At the r²SCAN level, Al2 Dy1 (Fd-3m, No. 227) shows a mean Bader charge (Dy) of 1.24 e and a mean Bader charge (Al) of -0.62 e.
According to r²SCAN, Cu1 La1 O2 (P63/mmc, No. 194) has a mean Bader charge (La) of 2.14 e, a mean Bader charge (Cu) of 0.51 e and a mean Bader charge (O) of -1.33 e.
According to r²SCAN, Pd3 Pt2 Zn3 (Immm, No. 71) has a mean Bader charge (Pd) of -0.31 e, a mean Bader charge (Pt) of -0.38 e and a mean Bader charge (Zn) of 0.56 e.
According to r2SCAN+U, double perovskite Ca2CoTeO6 has a mean Bader charge (Ca) of 1.61 e, a mean Bader charge (Co) of 1.45 e, a mean Bader charge (Te) of 3.41 e and a mean Bader charge (O) of -1.35 e.
At the r²SCAN level, Cd6 Sc1 Zr1 (P-6m2, No. 187) shows a mean Bader charge (Sc) of 1.44 e, a mean Bader charge (Zr) of 1.27 e and a mean Bader charge (Cd) of -0.45 e.
According to r²SCAN, C2 Nb4 Ni1 (Cmcm, No. 63) has a mean Bader charge (Nb) of 1.30 e, a mean Bader charge (Ni) of -1.37 e and a mean Bader charge (C) of -1.92 e.
According to r²SCAN, Ag1 Fe1 S2 (I-42d, No. 122) has a mean Bader charge (Ag) of 0.48 e, a mean Bader charge (Fe) of 1.20 e and a mean Bader charge (S) of -0.84 e.
At the r²SCAN level, Ce1 H2 La1 Se2 (P-6m2, No. 187) shows a mean Bader charge (La) of 1.83 e, a mean Bader charge (Ce) of 1.81 e, a mean Bader charge (H) of -0.61 e and a mean Bader charge (Se) of -1.21 e.
According to r²SCAN, B1 Pr1 S3 (Pna21, No. 33) has a mean Bader charge (Pr) of 2.02 e, a mean Bader charge (B) of 1.77 e and a mean Bader charge (S) of -1.26 e.
According to r²SCAN, Fe1 In4 Y1 (Cmcm, No. 63) has a mean Bader charge (Y) of 1.59 e, a mean Bader charge (Fe) of -0.38 e and a mean Bader charge (In) of -0.30 e.
At the r²SCAN level, Cu3AlTe4 (P-43m) shows a mean Bader charge (Cu) of 0.16 e, a mean Bader charge (Al) of 1.97 e and a mean Bader charge (Te) of -0.61 e.
At the r2SCAN+U level, As2 Cu1 O8 Sr2 (C2/m, No. 12) shows a mean Bader charge (Sr) of 1.69 e, a mean Bader charge (Cu) of 1.24 e, a mean Bader charge (As) of 2.78 e and a mean Bader charge (O) of -1.27 e.
According to r²SCAN, S2 Ti5 (C2/c, No. 15) has a mean Bader charge (Ti) of 0.75 e and a mean Bader charge (S) of -1.88 e.
According to r2SCAN+rVV10, Br2 Cl4 Rb2 Tc1 (I4/mmm, No. 139) has a mean Bader charge (Rb) of 0.87 e, a mean Bader charge (Tc) of 1.62 e, a mean Bader charge (Br) of -0.51 e and a mean Bader charge (Cl) of -0.59 e.
According to r²SCAN, Al1 Pt3 Sr2 Zn4 (P-4m2, No. 115) has a mean Bader charge (Sr) of 1.40 e, a mean Bader charge (Pt) of -1.37 e, a mean Bader charge (Zn) of 0.08 e and a mean Bader charge (Al) of 0.97 e.
According to r²SCAN, Ca1 La1 (P-3m1, No. 164) has a mean Bader charge (Ca) of 0.67 e and a mean Bader charge (La) of -0.36 e.
At the r²SCAN level, Al1 B2 Mo2 Ru5 (P4/mbm, No. 127) shows a mean Bader charge (Mo) of 0.91 e, a mean Bader charge (Ru) of -0.72 e, a mean Bader charge (Al) of 2.07 e and a mean Bader charge (B) of -0.15 e.
According to r2SCAN+rVV10, NaLi2SbCl8 (P-1) has a mean Bader charge (Na) of 0.89 e, a mean Bader charge (Li) of 0.91 e, a mean Bader charge (Sb) of 2.34 e and a mean Bader charge (Cl) of -0.63 e.
At the r²SCAN level, Ir3 Mn1 Zr4 (I4/mmm, No. 139) shows a mean Bader charge (Zr) of 1.57 e, a mean Bader charge (Mn) of -0.19 e and a mean Bader charge (Ir) of -2.03 e.
According to r²SCAN, As3 Ba1 Cu4 (P4/mmm, No. 123) has a mean Bader charge (Ba) of 1.34 e, a mean Bader charge (Cu) of 0.22 e and a mean Bader charge (As) of -0.74 e.
According to r²SCAN, Na3Cr2TiSe6 (C2/m) has a mean Bader charge (Na) of 0.85 e, a mean Bader charge (Cr) of 1.29 e, a mean Bader charge (Ti) of 1.65 e and a mean Bader charge (Se) of -1.13 e.
According to r2SCAN+rVV10, Ag1 In1 Te3 Ti1 (P21/m, No. 11) has a mean Bader charge (Ag) of 0.02 e, a mean Bader charge (In) of 0.59 e, a mean Bader charge (Ti) of 1.49 e and a mean Bader charge (Te) of -0.70 e.
At the r2SCAN+rVV10 level, K3 S3 Tl1 (C2/m, No. 12) shows a mean Bader charge (K) of 0.82 e, a mean Bader charge (Tl) of 0.84 e and a mean Bader charge (S) of -1.10 e.
According to r²SCAN, half-Heusler TmNiBi has a mean Bader charge (Tm) of 1.54 e, a mean Bader charge (Ni) of -0.81 e and a mean Bader charge (Bi) of -0.73 e.
At the r²SCAN level, Al1 Cu2 Ga1 Pd2 Ti2 (P-4m2, No. 115) shows a mean Bader charge (Ti) of 1.44 e, a mean Bader charge (Pd) of -1.57 e, a mean Bader charge (Cu) of -0.63 e, a mean Bader charge (Ga) of 0.07 e and a mean Bader charge (Al) of 1.44 e.
At the r²SCAN level, Ag1 Cu1 La1 Mg1 (F-43m, No. 216) shows a mean Bader charge (La) of 1.32 e, a mean Bader charge (Mg) of 1.36 e, a mean Bader charge (Cu) of -1.25 e and a mean Bader charge (Ag) of -1.43 e.
According to r2SCAN+rVV10, Ba2 Ga1 In1 Se5 (Cmc21, No. 36) has a mean Bader charge (Ba) of 1.45 e, a mean Bader charge (In) of 1.22 e, a mean Bader charge (Ga) of 1.06 e and a mean Bader charge (Se) of -1.04 e.
At the r²SCAN level, Sr2PdAu4Ge3 (P-4m2) shows a mean Bader charge (Sr) of 1.46 e, a mean Bader charge (Pd) of -0.30 e, a mean Bader charge (Au) of -0.76 e and a mean Bader charge (Ge) of 0.14 e.
At the r2SCAN+U level, Co2 La2 O5 (Pnma, No. 62) shows a mean Bader charge (La) of 2.12 e, a mean Bader charge (Co) of 1.29 e and a mean Bader charge (O) of -1.36 e.
At the r²SCAN level, Be2 K2 O11 Si3 Zn2 (Imma, No. 74) shows a mean Bader charge (K) of 0.87 e, a mean Bader charge (Zn) of 1.36 e, a mean Bader charge (Be) of 1.77 e, a mean Bader charge (Si) of 3.32 e and a mean Bader charge (O) of -1.63 e.
At the r²SCAN level, Al1 C2 Mn4 Sn1 (P-6m2, No. 187) shows a mean Bader charge (Mn) of 0.71 e, a mean Bader charge (Al) of 0.29 e, a mean Bader charge (Sn) of -0.33 e and a mean Bader charge (C) of -1.40 e.
At the r²SCAN level, Fe3 Rh4 (I4/mmm, No. 139) shows a mean Bader charge (Fe) of 0.51 e and a mean Bader charge (Rh) of -0.38 e.